Task: estimate the PBEsol result for a Pd_{Ni} center in NiZnAs (F-43m, cubic) (1 in every 8 substituted).
Answer: substitutional energy -0.05 eV

Q: What does HSE06 give for a Va_{Hf} (q = 0) center in a sheet of HfSeHBr (36-atom supercell)?
A: The thickness between the outermost atoms is 3.835 Å, the average displacement of first-nearest-neighbor atoms away from the defect site is 0.046 Å and the maximum change in position of a host atom is 0.590 Å.

Q: What does r2SCAN+D3(BJ) give for SnAsSe3 (P6_3mc, hexagonal)?
A: The E_f is -0.23 eV/atom.

Q: What does PBEsol give for CaAg2GaS4 (I-42m)?
A: The density of states within about 0.2 eV of the Fermi energy is 0.285 states/eV per atom, the isotropic shear modulus μ (Hill approximation) is 19.82 GPa, the VRH Young's modulus is 53.73 GPa, the single-crystal elastic constant C11 is 123.2 GPa, the single-crystal elastic constant C12 is 68.14 GPa and the single-crystal elastic constant C13 is 31.15 GPa.

Q: What does LDA give for a Sb_{Zn} center (next to 3 S and 1 Te) in Zn4SSeTe2 (R3m, rhombohedral) (1 in every 16 substituted) (remark: doubtful: it includes the strain energy of another functional's geometry)?
A: The substitutional energy is 2.44 eV.

Task: estimate the MACE-MPA-0 (machine-learned potential) result for Y2CuS (P2_1/m, monoclinic).
Answer: volume per atom 21.8 Å^3/atom

Q: What does r2SCAN+D3(BJ) give for a 2D form of WMoS3Se (Cm, monoclinic) (2-layer-thick film) (remark: doubtful)?
A: The VBM depth below vacuum is 5.83 eV.

Q: What does PET-MAD-S 1.6 (machine-learned potential) give for an I_{Se} center (site 1 of 3) in ordered GeS0.25Se0.75 (P2_1, monoclinic) (1 in every 12 substituted) (remark: doubtful: it includes the strain energy of another functional's geometry)?
A: The substitutional energy is 0.64 eV.

Task: estimate the r²SCAN result for a B_{Si} center (next to 4 Si) in GeSi2 (P2/m, monoclinic) (B doping level: 12.5%).
Answer: calculated widest band gap in the vicinity of the Fermi level 0.260 eV and calculated energy separation between the highest filled and lowest empty states 0.000 eV

Task: estimate the HSE06 result for the (010) surface of Ba3Ga2Ge2 (Immm) (12.4 Å film) (remark: doubtful: it includes the strain energy of another functional's geometry).
Answer: surface energy γ 0.82 J/m^2

Task: estimate the optB88-vdW result for Ca4Ni3Bi8 (P-4m2, tetragonal).
Answer: density of states within about 0.4 eV of the Fermi energy 0.676 states/eV per atom

Task: estimate the BEEF-vdW result for Sn substituting for Ta (site 1 of 2) in 4Hc-TaSe2 (P63mc) (1 in 12) (remark: doubtful: it includes the strain energy of another functional's geometry).
Answer: substitutional energy 3.18 eV

Q: What does r2SCAN+rVV10 give for Cs4Co2Se3SF2 (Cm, monoclinic) (remark: doubtful)?
A: The mh* (harmonic average over directions) is 1.624 m_e.

Task: estimate the r²SCAN result for DyCuSi (P6_3/mmc, hexagonal).
Answer: total magnetic moment per atom 1.65 Bohr magnetons per atom

Task: estimate the OFR2 result for Mn substituting for Rh in RhTaO4 (P2/c) (1 in 4).
Answer: total spin moment per cell 4.001 μ_B and maximum atom-resolved spin moment 3.648 μ_B

Task: estimate the PBEsol result for a neutral Co vacancy in MnCo2Ga3 (P4/mmm) (24-atom cell).
Answer: density of states within about 0.4 eV of the Fermi energy 0.553 states/eV per atom, spin polarization around the Fermi energy -8.62 %, total spin moment per cell 9.642 μ_B and maximum atom-resolved spin moment 2.434 μ_B

Q: What does HISS give for a 2D form of RhPCl2 (P3m1, trigonal) (2-layer-thick film) (remark: doubtful)?
A: The VBM depth below vacuum is 8.31 eV.

Q: What does PBEsol give for Rh3Al2Pt22 (P1, triclinic) (far configuration) (remark: doubtful: the reference from which the result counts may be unsound)?
A: The pair binding energy (negative = bound) is 0.273 eV.

Task: estimate the PBEsol result for a neutral O interstitial in VCo3Si5 (I-4m2) (36-atom cell, from the pure elements).
Answer: ΔEf -0.84 eV

Task: estimate the HSE06 result for Pb substituting for Ag in Ag2IrF6 (P-31m) (16.7% Pb).
Answer: total spin moment per cell 2 μ_B and maximum atom-resolved spin moment 0.416 μ_B

Q: What does r²SCAN give for Zr3Pd4Sb4 (I-42m, tetragonal)?
A: The a is 6.347 Å and the c-axis lattice parameter is 12.52 Å.

Task: estimate the r²SCAN result for Sb substituting for Te in CsRbHgTe (F-43m) (1 in 8).
Answer: calculated widest band gap in the vicinity of the Fermi level 1.585 eV and calculated energy separation between the highest filled and lowest empty states 0.000 eV

Task: estimate the HSE03 result for TlAsTe2(11-20) surface (R3m, rhombohedral) (6.2 Å slab) (remark: doubtful: it includes the strain energy of another functional's geometry).
Answer: surface energy γ 0.19 J/m^2

Q: What does HSE06 give for a neutral P vacancy (next to 3 Al and 1 In) in In2AlPAs2 (P3m1) (48-atom cell) (remark: doubtful)?
A: The total spin moment per cell is 0.500 μ_B and the maximum atom-resolved spin moment is 0.034 μ_B.